Compound & Space group & System & experiment & Functional & Remark & Result \\
\hline
CrN$_{2}$Ta & P$\bar{6}$m2 & - & - & MACE-MPA-0 (machine-learned potential) & - & bulk modulus 201 GPa \\
Ga3AlSb4 & P3m1 & - & - & DFT (LDA) & - & calculated smallest direct gap 0.159 eV \\
As$_{3}$BGa$_{2}$ & P3m1 & +2% biaxial strain in the (0001) plane & - & DFT-PBE & - & lattice constant a 3.940 Å; lattice constant c 9.484 Å; density 4.883 g/cm³; mean distance to the nearest neighbour 2.311 Å; shortest distance from As to its first shell of neighbours 2.079 Å; longest distance from As to its first shell of neighbours 2.489 Å \\
GaIn$_{3}$N$_{4}$ & R3m & - & - & WC & - & volume 15 Å³ per atom \\
cubic potassium antimonide & Fm$\bar{3}$m & at 2 GPa & - & DFT-PBE & - & mean electron mass 0.14 electron masses \\
BaF$_{8}$Sr$_{3}$ & R$\bar{3}$m & -1% biaxial strain in the (0001) plane & - & WC & doubtful & hole mass (harmonic mean over directions) 2.857 m_e \\
AlTa & P4/mmm & - & - & DFT-PBE & - & lowest optical phonon at the zone centre (negative if imaginary) 210.8 cm⁻¹ \\
LiTaO3 & P4/mbm & - & LiTaO3 (hexagonal, R3c): formation enthalpy -1419.2 kJ/mol (298 K) & DFT-PBEsol & - & energy of formation -2.7 eV per atom \\